Relaxed structures from a DFT study of Al(N(CH3)2)F adsorbed on Al-terminated Ni2Al3(10-11)

They can include metastable forms and reference structures, such as a clean host or a free molecule. Learned potentials proposed many of the starting structures, and made any amorphous part.

A slab (Al61C2FH6NNi30), relaxed in rev-vdW-DF2 with the first 50 atoms held:
101
Lattice="11.7163 0 0 -5.5533 10.3166 0 0 0 27.5" pbc="T T F"
Al 5.361 1.13 6
Al 1.908 3.193 6
Al -1.546 5.256 6
Al 6.716 7.32 6
Al 3.262 9.383 6
Al 2.685 0.572 6.108
Al 8.154 1.882 6.054
Al -0.769 2.635 6.108
Al 4.7 3.946 6.054
Al 7.493 4.698 6.108
Al 1.246 6.009 6.054
Al 4.039 6.762 6.108
Al -2.208 8.072 6.054
Al 0.585 8.825 6.108
Al 6.055 10.136 6.054
Ni 9.837 0.777 7.418
Ni 6.383 2.841 7.418
Ni 2.929 4.904 7.418
Ni -0.524 6.967 7.418
Ni -3.978 9.031 7.418
Ni 7.162 0.221 7.528
Ni 3.708 2.284 7.528
Ni 0.254 4.348 7.528
Ni -3.2 6.411 7.528
Ni 5.063 8.474 7.528
Al 2.598 0.427 8.839
Al -0.856 2.49 8.839
Al 7.407 4.553 8.839
Al 3.953 6.617 8.839
Al 0.499 8.68 8.839
Al 5.391 1.179 8.892
Al 8.184 1.932 8.946
Al 1.937 3.243 8.892
Al 4.73 3.995 8.946
Al -1.517 5.306 8.892
Al 1.276 6.059 8.946
Al 6.746 7.369 8.892
Al -2.178 8.122 8.946
Al 3.292 9.433 8.892
Al 6.085 10.185 8.946
Ni 7.074 0.074 10.257
Ni 3.62 2.138 10.257
Ni 0.166 4.201 10.257
Ni -3.287 6.264 10.257
Ni 4.975 8.328 10.257
Ni 0.945 1.582 10.366
Ni 9.207 3.645 10.366
Ni 5.753 5.708 10.366
Ni 2.299 7.771 10.366
Ni -1.155 9.835 10.366
Al 8.118 1.791 11.637
Al 4.643 3.86 11.636
Al 1.198 5.918 11.636
Al -2.271 7.997 11.637
Al 2.604 0.435 11.702
Al -0.852 2.499 11.702
Al 7.416 4.568 11.697
Al 3.98 6.661 11.736
Al 0.507 8.695 11.698
Al 5.993 10.032 11.692
Al 5.419 1.22 11.767
Al 1.955 3.273 11.772
Al -1.495 5.35 11.767
Al 6.773 7.403 11.797
Al 3.308 9.472 11.798
Ni 0.846 1.416 13.188
Ni 9.085 3.484 13.184
Ni 5.634 5.522 13.156
Ni 2.192 7.579 13.157
Ni -1.239 9.65 13.184
Ni 9.923 0.851 13.28
Ni 6.446 2.917 13.26
Ni 2.965 4.965 13.257
Ni -0.487 7.058 13.26
Ni -3.955 9.142 13.281
Al 2.758 0.648 14.436
Al 8.015 1.588 14.392
Al -0.738 2.735 14.436
Al 4.551 3.667 14.412
Al 7.511 4.795 14.445
Al 1.073 5.746 14.413
Al -2.403 7.808 14.39
Al 0.661 8.884 14.446
Al 5.379 1.101 14.466
Al 1.896 3.175 14.483
Al -1.579 5.258 14.466
Al 4.008 6.709 14.533
Al 6.639 7.323 14.525
Al 3.299 9.318 14.527
Al 6.026 10.088 14.677
Al 4.924 8.249 16.475
N 5.939 9.945 16.656
H 9.749 0.828 16.88
H -3.895 8.977 16.882
H 1.633 0.377 17.403
C 10.716 0.664 17.378
H -0.444 1.619 17.403
C -4.498 9.752 17.378
F 4.653 7.777 18.071
H 10.525 0.343 18.416
H -4.691 9.431 18.416

A slab (Al61C2FH6NNi30), relaxed in rev-vdW-DF2 with the first 50 atoms held:
101
Lattice="11.7163 0 0 -5.5533 10.3166 0 0 0 27.5" pbc="T T F"
Al 5.361 1.13 6
Al 1.908 3.193 6
Al -1.546 5.256 6
Al 6.716 7.32 6
Al 3.262 9.383 6
Al 2.685 0.572 6.108
Al 8.154 1.882 6.054
Al -0.769 2.635 6.108
Al 4.7 3.946 6.054
Al 7.493 4.698 6.108
Al 1.246 6.009 6.054
Al 4.039 6.762 6.108
Al -2.208 8.072 6.054
Al 0.585 8.825 6.108
Al 6.055 10.136 6.054
Ni 9.837 0.777 7.418
Ni 6.383 2.841 7.418
Ni 2.929 4.904 7.418
Ni -0.524 6.967 7.418
Ni -3.978 9.031 7.418
Ni 7.162 0.221 7.528
Ni 3.708 2.284 7.528
Ni 0.254 4.348 7.528
Ni -3.2 6.411 7.528
Ni 5.063 8.474 7.528
Al 2.598 0.427 8.839
Al -0.856 2.49 8.839
Al 7.407 4.553 8.839
Al 3.953 6.617 8.839
Al 0.499 8.68 8.839
Al 5.391 1.179 8.892
Al 8.184 1.932 8.946
Al 1.937 3.243 8.892
Al 4.73 3.995 8.946
Al -1.517 5.306 8.892
Al 1.276 6.059 8.946
Al 6.746 7.369 8.892
Al -2.178 8.122 8.946
Al 3.292 9.433 8.892
Al 6.085 10.185 8.946
Ni 7.074 0.074 10.257
Ni 3.62 2.138 10.257
Ni 0.166 4.201 10.257
Ni -3.287 6.264 10.257
Ni 4.975 8.328 10.257
Ni 0.945 1.582 10.366
Ni 9.207 3.645 10.366
Ni 5.753 5.708 10.366
Ni 2.299 7.771 10.366
Ni -1.155 9.835 10.366
Al 8.087 1.82 11.635
Al 1.22 5.912 11.646
Al -2.238 7.987 11.63
Al 5.992 10.068 11.632
Al 2.607 0.443 11.69
Al -0.837 2.539 11.732
Al 1.972 3.282 11.748
Al 4.661 3.872 11.671
Al -1.477 5.348 11.742
Al 6.79 7.446 11.702
Al 0.521 8.718 11.719
Al 3.304 9.489 11.747
Al 5.412 1.227 11.759
Al 7.408 4.603 11.769
Al 4.009 6.645 11.779
Ni 9.872 0.859 13.219
Ni 0.81 1.381 13.197
Ni 9.084 3.474 13.216
Ni -0.455 7.037 13.229
Ni 2.196 7.606 13.172
Ni -3.91 9.145 13.243
Ni -1.276 9.622 13.201
Ni 6.41 2.928 13.295
Ni 2.989 4.962 13.269
Ni 5.608 5.439 13.4
Al 2.784 0.762 14.401
Al 5.432 1.016 14.436
Al 8.006 1.626 14.39
Al 1.738 3.231 14.42
Al -1.462 5.202 14.417
Al 1.144 5.816 14.448
Al 6.701 7.342 14.352
Al -2.393 7.721 14.373
Al 3.22 9.398 14.443
Al 5.856 9.835 14.397
Al -0.807 2.615 14.517
Al 4.388 3.441 14.488
Al 0.601 8.819 14.495
Al 7.597 4.727 14.637
Al 3.981 6.873 14.603
Al 5.403 5.496 16.18
F 4.579 3.873 16.323
N 7.185 4.787 16.646
H 6.657 2.724 16.8
H 7.925 6.754 17.012
C 7.258 3.474 17.329
H 8.308 3.13 17.367
H -2.655 5.447 17.428
C 7.997 5.742 17.435
H 6.884 3.55 18.365
H 7.644 5.768 18.481

A slab (Al61C2FH6NNi30), relaxed in rev-vdW-DF2 with the first 50 atoms held:
101
Lattice="11.7163 0 0 -5.5533 10.3166 0 0 0 27.5" pbc="T T F"
Al 5.361 1.13 6
Al 1.908 3.193 6
Al -1.546 5.256 6
Al 6.716 7.32 6
Al 3.262 9.383 6
Al 2.685 0.572 6.108
Al 8.154 1.882 6.054
Al -0.769 2.635 6.108
Al 4.7 3.946 6.054
Al 7.493 4.698 6.108
Al 1.246 6.009 6.054
Al 4.039 6.762 6.108
Al -2.208 8.072 6.054
Al 0.585 8.825 6.108
Al 6.055 10.136 6.054
Ni 9.837 0.777 7.418
Ni 6.383 2.841 7.418
Ni 2.929 4.904 7.418
Ni -0.524 6.967 7.418
Ni -3.978 9.031 7.418
Ni 7.162 0.221 7.528
Ni 3.708 2.284 7.528
Ni 0.254 4.348 7.528
Ni -3.2 6.411 7.528
Ni 5.063 8.474 7.528
Al 2.598 0.427 8.839
Al -0.856 2.49 8.839
Al 7.407 4.553 8.839
Al 3.953 6.617 8.839
Al 0.499 8.68 8.839
Al 5.391 1.179 8.892
Al 8.184 1.932 8.946
Al 1.937 3.243 8.892
Al 4.73 3.995 8.946
Al -1.517 5.306 8.892
Al 1.276 6.059 8.946
Al 6.746 7.369 8.892
Al -2.178 8.122 8.946
Al 3.292 9.433 8.892
Al 6.085 10.185 8.946
Ni 7.074 0.074 10.257
Ni 3.62 2.138 10.257
Ni 0.166 4.201 10.257
Ni -3.287 6.264 10.257
Ni 4.975 8.328 10.257
Ni 0.945 1.582 10.366
Ni 9.207 3.645 10.366
Ni 5.753 5.708 10.366
Ni 2.299 7.771 10.366
Ni -1.155 9.835 10.366
Al 8.104 1.798 11.644
Al 4.65 3.862 11.644
Al 1.185 5.951 11.639
Al 6.032 10.054 11.639
Al -0.835 2.51 11.705
Al 7.429 4.59 11.73
Al 3.96 6.645 11.705
Al -2.273 7.963 11.678
Al 2.62 0.475 11.754
Al 5.41 1.212 11.772
Al 1.951 3.305 11.76
Al -1.481 5.343 11.754
Al 6.761 7.418 11.753
Al 0.531 8.723 11.755
Al 3.34 9.474 11.76
Ni -1.271 9.64 13.096
Ni 9.92 0.873 13.244
Ni 0.846 1.398 13.226
Ni 9.097 3.455 13.19
Ni 2.973 5.023 13.244
Ni 5.638 5.521 13.189
Ni 2.184 7.597 13.225
Ni 6.429 2.918 13.276
Ni -0.519 7.066 13.282
Ni -3.896 9.084 13.282
Al 8.008 1.604 14.414
Al -0.706 2.752 14.447
Al 4.523 3.686 14.413
Al -1.641 5.287 14.422
Al 1.039 5.708 14.387
Al 4.111 6.873 14.447
Al 6.785 7.252 14.421
Al 5.886 9.81 14.385
Al 5.338 1.09 14.475
Al 1.942 3.167 14.451
Al 7.496 4.705 14.512
Al 3.221 9.402 14.451
Al 2.722 0.582 14.575
Al 0.577 8.856 14.58
Al -2.284 7.95 14.702
Al -1.049 9.984 16.544
N -2.083 8.298 16.659
H -0.351 7.079 16.914
H -3.961 9.283 16.9
C -1.311 7.275 17.412
C -3.348 8.523 17.406
H -1.879 6.33 17.47
H -3.928 7.586 17.469
F 4.75 0.089 18.159
H -1.109 7.631 18.436
H -3.127 8.873 18.428

A slab (Al61C2FH6NNi30), relaxed in rev-vdW-DF2 with the first 50 atoms held:
101
Lattice="11.7163 0 0 -5.5533 10.3166 0 0 0 27.5" pbc="T T F"
Al 5.361 1.13 6
Al 1.908 3.193 6
Al -1.546 5.256 6
Al 6.716 7.32 6
Al 3.262 9.383 6
Al 2.685 0.572 6.108
Al 8.154 1.882 6.054
Al -0.769 2.635 6.108
Al 4.7 3.946 6.054
Al 7.493 4.698 6.108
Al 1.246 6.009 6.054
Al 4.039 6.762 6.108
Al -2.208 8.072 6.054
Al 0.585 8.825 6.108
Al 6.055 10.136 6.054
Ni 9.837 0.777 7.418
Ni 6.383 2.841 7.418
Ni 2.929 4.904 7.418
Ni -0.524 6.967 7.418
Ni -3.978 9.031 7.418
Ni 7.162 0.221 7.528
Ni 3.708 2.284 7.528
Ni 0.254 4.348 7.528
Ni -3.2 6.411 7.528
Ni 5.063 8.474 7.528
Al 2.598 0.427 8.839
Al -0.856 2.49 8.839
Al 7.407 4.553 8.839
Al 3.953 6.617 8.839
Al 0.499 8.68 8.839
Al 5.391 1.179 8.892
Al 8.184 1.932 8.946
Al 1.937 3.243 8.892
Al 4.73 3.995 8.946
Al -1.517 5.306 8.892
Al 1.276 6.059 8.946
Al 6.746 7.369 8.892
Al -2.178 8.122 8.946
Al 3.292 9.433 8.892
Al 6.085 10.185 8.946
Ni 7.074 0.074 10.257
Ni 3.62 2.138 10.257
Ni 0.166 4.201 10.257
Ni -3.287 6.264 10.257
Ni 4.975 8.328 10.257
Ni 0.945 1.582 10.366
Ni 9.207 3.645 10.366
Ni 5.753 5.708 10.366
Ni 2.299 7.771 10.366
Ni -1.155 9.835 10.366
Al 4.648 3.854 11.634
Al 1.197 5.936 11.643
Al -2.256 7.98 11.628
Al 5.993 10.056 11.638
Al 2.613 0.454 11.702
Al 8.103 1.774 11.691
Al -0.854 2.493 11.708
Al 7.422 4.571 11.695
Al 3.955 6.628 11.696
Al 5.418 1.226 11.753
Al 1.956 3.289 11.759
Al -1.493 5.337 11.764
Al 6.768 7.412 11.76
Al 0.537 8.734 11.765
Al 3.316 9.461 11.825
Ni -1.266 9.646 13.144
Ni 0.856 1.405 13.175
Ni 6.44 2.929 13.211
Ni 9.099 3.472 13.195
Ni 5.653 5.526 13.154
Ni -0.491 7.03 13.246
Ni 2.19 7.607 13.247
Ni -3.928 9.11 13.236
Ni 9.865 0.855 13.298
Ni 2.984 4.967 13.251
Al 4.587 3.692 14.421
Al 1.081 5.712 14.406
Al 4.085 6.784 14.421
Al -2.373 7.818 14.414
Al 5.924 9.9 14.398
Al 2.732 0.59 14.47
Al 5.353 1.113 14.453
Al -0.713 2.7 14.451
Al 1.944 3.145 14.457
Al 7.509 4.758 14.463
Al -1.576 5.242 14.464
Al 6.687 7.314 14.464
Al 8.035 1.756 14.575
Al 0.493 8.769 14.6
Al 3.314 9.339 14.668
Al 6.984 0.106 16.458
N 3.104 9.437 16.685
H 9.866 0.856 16.91
H 2.156 7.542 16.875
H 3.867 7.58 17.414
C 2.919 8.148 17.387
H 5.097 9.642 17.423
C 4.145 10.204 17.404
F 6.422 0.509 17.995
H 9.386 0.078 18.444
H 2.586 8.319 18.425

A slab (Al61C2FH6NNi30), relaxed in rev-vdW-DF2 with the first 50 atoms held:
101
Lattice="11.7163 0 0 -5.5533 10.3166 0 0 0 27.5" pbc="T T F"
Al 5.361 1.13 6
Al 1.908 3.193 6
Al -1.546 5.256 6
Al 6.716 7.32 6
Al 3.262 9.383 6
Al 2.685 0.572 6.107
Al 8.154 1.882 6.054
Al -0.769 2.635 6.107
Al 4.7 3.946 6.054
Al 7.493 4.698 6.107
Al 1.246 6.009 6.054
Al 4.039 6.762 6.107
Al -2.208 8.072 6.054
Al 0.585 8.825 6.107
Al 6.055 10.136 6.054
Ni 9.837 0.777 7.418
Ni 6.383 2.841 7.418
Ni 2.929 4.904 7.418
Ni -0.524 6.967 7.418
Ni -3.978 9.031 7.418
Ni 7.162 0.221 7.528
Ni 3.708 2.284 7.528
Ni 0.254 4.348 7.528
Ni -3.2 6.411 7.528
Ni 5.063 8.474 7.528
Al 2.598 0.427 8.839
Al -0.856 2.49 8.839
Al 7.407 4.553 8.839
Al 3.953 6.617 8.839
Al 0.499 8.68 8.839
Al 5.391 1.179 8.892
Al 8.184 1.932 8.946
Al 1.937 3.243 8.892
Al 4.73 3.995 8.946
Al -1.517 5.306 8.892
Al 1.276 6.059 8.946
Al 6.746 7.369 8.892
Al -2.178 8.122 8.946
Al 3.292 9.433 8.892
Al 6.085 10.185 8.946
Ni 7.074 0.074 10.257
Ni 3.62 2.138 10.257
Ni 0.166 4.201 10.257
Ni -3.287 6.264 10.257
Ni 4.975 8.328 10.257
Ni 0.945 1.582 10.366
Ni 9.207 3.645 10.366
Ni 5.753 5.708 10.366
Ni 2.299 7.771 10.366
Ni -1.155 9.835 10.366
Al 8.111 1.795 11.64
Al 4.644 3.862 11.637
Al 1.2 5.92 11.637
Al -2.264 7.992 11.64
Al 2.61 0.442 11.707
Al -0.847 2.508 11.706
Al 7.416 4.572 11.704
Al 0.51 8.697 11.704
Al 5.998 10.04 11.67
Al 5.417 1.219 11.769
Al 1.956 3.275 11.77
Al -1.494 5.348 11.769
Al 3.986 6.673 11.755
Al 6.778 7.404 11.782
Al 3.306 9.478 11.781
Ni 0.843 1.411 13.191
Ni 9.087 3.475 13.186
Ni 5.633 5.522 13.167
Ni 2.192 7.577 13.168
Ni -1.248 9.649 13.186
Ni 9.91 0.86 13.263
Ni 6.442 2.915 13.267
Ni 2.966 4.964 13.252
Ni -0.487 7.054 13.267
Ni -3.941 9.133 13.265
Al 8.011 1.586 14.405
Al 4.545 3.665 14.415
Al 1.073 5.739 14.415
Al -2.401 7.806 14.406
Al 2.745 0.635 14.458
Al 5.372 1.097 14.468
Al -0.742 2.719 14.457
Al 1.894 3.17 14.48
Al 7.513 4.782 14.452
Al -1.581 5.251 14.468
Al 6.649 7.312 14.492
Al 0.65 8.883 14.452
Al 3.288 9.321 14.488
Al 3.997 6.689 14.588
Al 5.989 10.028 14.568
F 5.912 9.895 16.428
Al 4.944 8.282 16.469
H 3.717 6.197 17.902
N 4.751 8.005 18.234
C 4.06 6.833 18.735
H 5.735 9.751 18.891
H 3.17 7.108 19.336
C 5.217 8.873 19.298
H 4.716 6.216 19.381
H 4.375 9.232 19.923
H 5.919 8.344 19.973
